DFT results

crystal  space group  functional  remark  result
Ge3IrLa3  No. 12  r²SCAN  -  nearest neighbours (Ir–Ge) 2.53 Å; nearest neighbours (Ge–Ge) 2.62 Å; nearest neighbours (La–Ir) 3.11 Å; nearest neighbours (La–Ge) 3.13 Å
Rb2S5Si2  No. 15  r2SCAN+rVV10  -  computed least direct gap 3.71 eV
Sc3Sn2Y2  No. 12  r²SCAN  -  field gradient Vzz (Y) 2.78 ×10²¹ V/m²; field gradient's asymmetry (Y) 0.16; field gradient Vzz (Sn) 6.67 ×10²¹ V/m²; field gradient's asymmetry (Sn) 0.94
Au7Ge4La3  No. 12  r²SCAN  -  electrons per atom (filled shells, La 5d) 2.2; band centre from the Fermi level (filled shells, La 5d) -2.94 eV; electrons per atom (filled shells, La 4f) 0.2; band centre from the Fermi level (filled shells, La 4f) -2.19 eV; electrons per atom (filled shells, Au 5d) 9.6; band centre from the Fermi level (filled shells, Au 5d) -4.84 eV
Li2O6PuY  No. 148  r²SCAN  -  electron mass (in the ab plane) 11 m_e; electron mass (along c) 25 m_e
AlO4SiTl  No. 62  r²SCAN  -  computed least direct gap with spin-orbit coupling 3.77 eV
LaN2Nd  No. 166  r2SCAN shifted to the HSE06 gap  4f levels left out  computed onset above band gap 0.00 eV; onset of direct absorption at 10 per μm 0.87 eV; direct absorption at 589 nm 21 per μm; efficiency of an ideal solar cell 0.5 μm thick by direct absorption 25.4 %
Li2BrCl  P-4m2  r2SCAN + SOC  -  valence split off energy 0.41 eV; valence spin splitting 0.00 meV; conduction spin splitting 0.00 meV